Calculated properties

[LDA] In₃AlN₃P (No. 156), neutral N interstitial (Nᵢ), calculated in a cell of 32 atoms: density of states within about 0.4 eV of the Fermi level = 0.137 states/eV per atom
[r2SCAN+SOC] Zr₈C₃N₄ (No. 12): density of states within about 0.4 eV of the Fermi level = 0.250 states/eV per atom
[r2SCAN] δ-WN (P-6m2), La substituting for W, 12.5% La: density of states within about 0.4 eV of the Fermi level = 0.418 states/eV per atom
[rVV10] TaS2 (R-3m): density of states within about 0.4 eV of the Fermi level = 0.475 states/eV per atom
[v2-sregTM] Mg₁₂Nd (No. 12): density of states within about 0.4 eV of the Fermi level = 0.530 states/eV per atom, spin polarisation near the Fermi level = 19.37 %, largest spin moment on one atom = 3.173 μB
[PBEsol] HfZr₃Co₄Zn₂ (No. 5) (remark: doubtful: it relaxed to a cell whose proportions differ from the given one's by over 8%): density of states within about 0.4 eV of the Fermi level = 0.879 states/eV per atom, energy of mixing from Hf2Co2Zn and Zr2Co2Zn in the Immm structure = 0.878 meV/atom
[r2SCAN+D3(BJ)-ATM] Pd₂In₃ (No. 164): density of states within about 0.4 eV of the Fermi level = 0.253 states/eV per atom
[HSE06] Ti₃Ga (No. 223): density of states within about 0.4 eV of the Fermi level = 0.946 states/eV per atom
[HSE06] HfTaSi (No. 46): density of states within about 0.4 eV of the Fermi level = 0.402 states/eV per atom
[LDA] ScIr₂Co (No. 12): density of states within about 0.4 eV of the Fermi level = 1.302 states/eV per atom, spin polarisation near the Fermi level = -18.39 %, largest spin moment on one atom = 0.537 μB
[HSE06+D3(BJ)] TaSn₃S₄Se₄ (No. 6), Cl-for-Se substitution (Cl_Se) (site 1 of 3), substituted fraction x = 1/8: density of states within about 0.4 eV of the Fermi level = 0.212 states/eV per atom
[r2SCAN] Sc₆Ru₅Fe (No. 71) (remark: doubtful: the cell isn't fully relaxed): density of states within about 0.4 eV of the Fermi level = 0.696 states/eV per atom, spin polarisation near the Fermi level = -27.75 %, largest spin moment on one atom = 3.183 μB
[MS-PBEl] Pt3Al (P4/mbm), Zn substituting for Al, 25% Zn: density of states within about 0.4 eV of the Fermi level = 0.592 states/eV per atom
[r2SCAN] Sc₃Pd₂Ni (No. 123), Co-for-Pd substitution (Co_Pd), substituted fraction x = 1/8: density of states within about 0.4 eV of the Fermi level = 0.642 states/eV per atom
[rVV10] Hf₄S₂Se₅Te (No. 156): density of states within about 0.4 eV of the Fermi level = 0.173 states/eV per atom
[HSE12s] La₅SiTe₄ (No. 87), Ba-for-La substitution (Ba_La) (next to 2 Si and 4 Te), substituted fraction x = 1/20: density of states within about 0.4 eV of the Fermi level = 0.438 states/eV per atom
[r2SCAN] EuZn₂Sn₂ (No. 129), neutral antisite Eu on the Zn sublattice (Eu_Zn) (5-fold site), calculated in a cell of 30 atoms: density of states within about 0.4 eV of the Fermi level = 0.749 states/eV per atom, spin polarisation near the Fermi level = 68.70 %, net spin moment of the cell = 48.64 μB, largest spin moment on one atom = 6.977 μB
[r2SCAN] Sc₆PtP₂Se₃ (No. 2): density of states within about 0.4 eV of the Fermi level = 0.481 states/eV per atom
[r2SCAN] Co₂Pt₃Ni (No. 147), neutral Pt vacancy (V_Pt), calculated in a cell of 36 atoms: density of states within about 0.4 eV of the Fermi level = 0.907 states/eV per atom, spin polarisation near the Fermi level = -59.46 %, net spin moment of the cell = 34.4 μB, largest spin moment on one atom = 2.136 μB
[OFR2] HfNbO₄ (No. 113), neutral Nb vacancy (V_Nb), calculated in a cell of 24 atoms (remark: doubtful: a missing or small moment may come from starting with too little spin, or none): density of states within about 0.4 eV of the Fermi level = 0.379 states/eV per atom
[MN15-L] Hf₂RuAl₃ (No. 166), neutral interstitial C atom (Cᵢ), calculated in a cell of 24 atoms: density of states within about 0.4 eV of the Fermi level = 0.614 states/eV per atom
[PBEsol] MgZr₃Pd₁₂ (No. 123), neutral interstitial C atom (Cᵢ), calculated in a cell of 32 atoms: density of states within about 0.4 eV of the Fermi level = 0.367 states/eV per atom
[PBEsol] Sr5Mg (R32), Hf substituting for Sr (next to 3 Mg and 9 Sr), 1 in 20: density of states within about 0.4 eV of the Fermi level = 1.330 states/eV per atom
[PBEsol] AuCu₂Sn₃ (No. 194), neutral Au vacancy (V_Au), calculated in a cell of 36 atoms: density of states within about 0.4 eV of the Fermi level = 0.350 states/eV per atom